With r²SCAN, we obtain for a (104) slab of Sm2CrCo3Si4 (space group P-4m2, no. 115) a surface energy σ of 1.69 J m⁻². Calculations on a (121) slab of ordered HgSn0.5Si0.5As2 (space group I-4, no. 82) with r2SCAN+rVV10 yield a surface energy σ of 0.66 J m⁻². With r²SCAN, we obtain for the (011) surface of Sc2Pd3PtGa2 (space group Pmc21) a surface energy σ of 1.39 J m⁻². Calculations on a (111) slab of Mn2PdSi (space group Fm-3m, no. 225) with r²SCAN (remark: perhaps lowered by a distortion) yield a surface energy σ of 1.40 J m⁻². With r²SCAN, we obtain for a (100) slab of LaTaON2 (space group Pna21, no. 33) a surface energy σ of 1.51 J m⁻². With r²SCAN, we obtain for a (110) slab of WNiBe (space group Pnma, no. 62) (spin-restricted) a surface energy σ of 3.56 J m⁻². With r²SCAN, we obtain for a (11-20) slab of double perovskite La2MgGeO6 a surface energy σ of 1.23 J m⁻². Calculations on a (10-11) slab of Sc3Pt2In3 (space group P-62m, no. 189) with r²SCAN yield a surface energy σ of 1.35 J m⁻². With r²SCAN, we obtain for the (100) surface of Rb2KP (space group F-43m) (remark: may be polar) a surface energy σ of 0.48 J m⁻². Calculations on a (211) slab of Nb2Tc (space group I4/mmm, no. 139) with r²SCAN yield a surface energy σ of 3.07 J m⁻². Calculations on a (210) slab of Co2ZrGe (space group Fm-3m, no. 225) with r²SCAN yield a surface energy σ of 2.20 J m⁻². With r²SCAN, we obtain for the (210) surface of SrI2 (space group Pbca) a surface energy σ of 0.20 J m⁻². Calculations on a (001) slab of Cu3CdAs4 (space group I-42m, no. 121) with r2SCAN+rVV10 (remark: perhaps lowered by a distortion) yield a surface energy σ of 0.21 J m⁻². Calculations on a (201) slab of MoMnFe (space group P4122, no. 91) with r²SCAN yield a surface energy σ of 2.43 J m⁻². Calculations on a (111) slab of full-Heusler Co2TiSn with PBEsol yield a surface energy σ of 2.33 J m⁻². With r²SCAN, we obtain for a (12-32) slab of Mn3PdF8 (space group R-3, no. 148) (remark: may be polar) a surface energy σ of 0.68 J m⁻². Calculations on a (11-26) slab of ScNiBe2 (space group R-3m, no. 166) (spin-restricted) with r²SCAN yield a surface energy σ of 1.89 J m⁻². With r²SCAN, we obtain for a (011) slab of Ag2SiO3 (space group P212121, no. 19) a surface energy σ of 0.69 J m⁻². With r²SCAN, we obtain for a (01-12) slab of NaAgF2 (space group P3m1, no. 156) (remark: perhaps lowered by a distortion) a surface energy σ of 0.51 J m⁻². With r²SCAN, we obtain for the (01-12) surface of Ni4RhIn (space group P3m1) a surface energy σ of 1.67 J m⁻². With r2SCAN+U, we obtain for a (120) slab of TiV2O4 (space group Imma, no. 74) a surface energy σ of 1.40 J m⁻². Calculations on a (11-26) slab of AlGeSe (space group P63mc, no. 186) with r2SCAN+rVV10 (remark: may be polar) yield a surface energy σ of 0.88 J m⁻². With r²SCAN, we obtain for a (210) slab of NbFeGe (space group Pnma, no. 62) a surface energy σ of 1.78 J m⁻². With r2SCAN+rVV10, we obtain for a (102) slab of CaHgSn (space group Pnma, no. 62) a surface energy σ of 0.75 J m⁻².